Calculations on an O_i[0] center in TaSn3SSe7 (Pm, No. 6) (24-atom cell) with r²SCAN+D3(BJ) yield a largest displacement of a host atom of 0.619 angstrom. Calculations on a neutral O interstitial in K2SrThSe4 (P2/m) (32-atom cell) with HSE06 hybrid DFT yield a largest displacement of a host atom of 0.484 angstrom. With DFT (PBEsol), we obtain for a Ge_i[0] center in Si3CGe2 (P3m1, No. 156) (24-atom cell) a largest displacement of a host atom of 1.835 angstrom. With r2SCAN meta-GGA, we obtain for an O_i[0] center in gaspéite (nickel carbonate) (40-atom cell) (remark: not the ground state) a largest displacement of a host atom of 0.711 angstrom. Calculations on a v_Pd[0] center (next to 2 Si) in Pd5Si (Cmcm, No. 63) (36-atom cell) with r2SCAN meta-GGA yield a largest displacement of a host atom of 0.091 angstrom. With r2SCAN meta-GGA, we obtain for a H_i[0] center in Sr2Au6AgZn (C2/m, No. 12) (30-atom cell) a largest displacement of a host atom of 0.399 angstrom. With r2SCAN meta-GGA, we obtain for a B_Al[0] center (site 1 of 5) in Al5BN3As3 (P3m1, No. 156) (48-atom cell) a largest displacement of a host atom of 0.424 angstrom. With DFT (PBEsol), we obtain for an Al_i[0] center in L12 PuAl3 (32-atom cell) a largest displacement of a host atom of 0.515 angstrom. Calculations on a v_Sb[0] center (site 1 of 3) in Au5Sb3 (Pmm2, No. 25) (32-atom cell) with DFT (PBEsol) (remark: doubtful: a reported test of magnetic order or of stability may not show what is said of it) yield a largest displacement of a host atom of 1.248 angstrom. With r2SCAN meta-GGA, we obtain for a neutral C interstitial in CaY8 (I4/mmm) (27-atom cell) a largest displacement of a host atom of 0.107 angstrom. With r2SCAN meta-GGA, we obtain for an O_i[0] center in ZrRu2Sn (P4/mmm, No. 123) (32-atom cell) a largest displacement of a host atom of 0.326 angstrom. With r2SCAN meta-GGA, we obtain for a neutral Te vacancy (next to 4 Zn) in Be2Zn2STe3 (P-4m2) (32-atom cell) (remark: doubtful: the cells may differ in a second way, such as a distortion that only some of them made, so their differences needn't come from the stated change) a largest displacement of a host atom of 0.863 angstrom. With r2SCAN meta-GGA, we obtain for a neutral H interstitial in TiTaMo2 (P4mm) (32-atom cell) a largest displacement of a host atom of 0.068 angstrom. Calculations on a Te_i[0] center in GeBiSbTe4 (P2, No. 3) (28-atom cell) with r2SCAN meta-GGA yield a largest displacement of a host atom of 0.371 angstrom. With r2SCAN meta-GGA, we obtain for a neutral O vacancy (site 2 of 3) in Sr2HfSnO6 (P21/c) (40-atom cell) a largest displacement of a host atom of 0.403 angstrom. With r2SCAN meta-GGA, we obtain for a v_Te[0] center (site 1 of 6) in MgHg2Te3 (P3m1, No. 156) (48-atom cell) a largest displacement of a host atom of 3.539 angstrom. With r2SCAN meta-GGA, we obtain for a neutral N interstitial in Sr5Cu2O8 (I4/mmm) (45-atom cell) a largest displacement of a host atom of 0.508 angstrom. With r2SCAN meta-GGA, we obtain for a Rb_i[0] center in ordered Cs0.5Rb0.5Li2Sb (Pmm2, No. 25) (32-atom cell) a largest displacement of a host atom of 1.631 angstrom. Calculations on a Se_i[0] center in MnCr2Se4 (P-1, No. 2) (28-atom cell) with DFT (PBEsol) yield a largest displacement of a host atom of 2.700 angstrom. With r2SCAN meta-GGA, we obtain for a P_Ga[0] center (site 3 of 5) in Ga5N3P2 (R3m, No. 160) (30-atom cell) a largest displacement of a host atom of 0.437 angstrom. Calculations on a Cl_i[0] center in KCdBiCl6 (P312, No. 149) (27-atom cell) with HSE06 hybrid DFT yield a largest displacement of a host atom of 1.190 angstrom. With HSE06 hybrid DFT, we obtain for an As_i[0] center in ordered In0.125Ga0.875P0.875As0.125 (Cm, No. 8) (32-atom cell) a largest displacement of a host atom of 0.824 angstrom. Calculations on a neutral H interstitial in In3Ga2Al3N8 (Cmm2) (32-atom cell) with r2SCAN meta-GGA yield a largest displacement of a host atom of 0.248 angstrom. With r2SCAN meta-GGA, we obtain for a H_i[0] center in La2Ir4ZnGe3 (P-4m2, No. 115) (30-atom cell) a largest displacement of a host atom of 0.136 angstrom.